[r2SCAN+rVV10] polar orthorhombic (Pca21) ZrO2 with Y on 6.25% of the cation sites and compensating vacancies on 1.56% of the O sites, clamped to the polar phase's (111) plane at -1% biaxial strain, in its own lowest orientation, one quasi-random Zr30Y2O63 cell (remark: not checked against measurements): total energy difference with respect to the Pca2_1 ferroelectric film = -0.2 meV per formula unit
[r2SCAN-D4//ωB97X-D3(BJ)] gas-phase DEA reaction CHFClI + e⁻ → CHFCl⁻ + I (remark: not checked against measurements): thermodynamic energy threshold E_thr at 0 K = 1.00 eV
[scalar-relativistic CCSD(T)] isolated neutral Se–Xe atom pair, lowest electronic state found, relative to the separate atoms (remark: not checked against measurements): E_int at R = 0.8 Å = 556.3 eV, E_int at R = 0.9 Å = 347.7 eV, E_int at R = 1 Å = 226.4 eV, E_int at R = 1.1 Å = 152.3 eV, E_int at R = 1.2 Å = 104.3 eV, E_int at R = 1.3 Å = 71.69 eV
[HSE06-D3(BJ)//r2SCAN+rVV10] α-cristobalite SiO₂(101) with 4.9 single Si-OH groups per nm², reaction O-H* + SiMe3(NMe2) + H2O → O-SiMe3* + HNMe2 + H2O (first ligand exchange), 1.63 nm² cell (remark: r2SCAN+rVV10 missed its lab check on barriers; a lower path may exist): activation energy referenced to an intermediate = 0.62 eV, saddle-point energy relative to the separated reactants = -1.09 eV, ΔE‡_rev (adsorbed products) = 0.99 eV, overall energy barrier including desorption (largest rise from any state to a later one) = 1.01 eV
[r2SCAN with half a core hole] amorphous phase of In-Ga-Zn-O with 5:1:3 cation stoichiometry, O atom (neighbours Ga at 1.82 Å (which has 4 O), Ga at 1.83 Å (4 O), Zn at 2.05 Å (5 O)), defect-free, quenched sample 2, 1 eV broadening, energy scale calibrated to ZnO's measured peak (remark: such values missed their lab check; a learned potential made the glass): E_onset (O K-edge, σ = 0.25 Mb) = 532.70 eV, centroid energy of the O K-edge absorption spectrum between 528 and 548 eV = 539.10 eV, energy of the sole O K-edge XANES peak = 537.0 eV
[scalar-relativistic r2SCAN] isolated neutral Ba–Tl atom pair, lowest electronic state found, positive if the Tl end is positive: dipole moment with the atoms 1.5 Å apart = -7.12 D, dipole moment with the atoms 1.6 Å apart = -7.43 D, dipole moment with the atoms 1.8 Å apart = -7.65 D, dipole moment with the atoms 2 Å apart = -7.73 D, dipole moment with the atoms 2.2 Å apart = -1.26 D, dipole moment with the atoms 2.4 Å apart = -1.87 D
[PBEsol + Kubo-Greenwood] IrAl [Pm-3m], randomly placed Al atoms on Ir sites, 2.8 per 100 lattice sites, or 6% of the Ir sites, atoms at rest, averaged over directions (remark: not checked against measurements; over 15% unsure, as the sampled cells differ; the extrapolation to zero broadening is over 20% unsure; spin-orbit coupling, which is left out, would probably raise it): residual resistivity ρ_0 = 48.0 μΩ-cm, residual resistivity per unit defect concentration = 17 μΩ cm per % of sites
[rev-vdW-DF2] C2H4 adsorbed on Ru(0001): shortest C-Ru distance (adsorbate C, surface Ru) = 2.19 angstrom, shortest H-Ru distance (adsorbate H, surface Ru) = 1.97 angstrom, max. C-H bond length (adsorbate) = 1.15 angstrom, carbon–carbon bond length in the adsorbate = 1.45 angstrom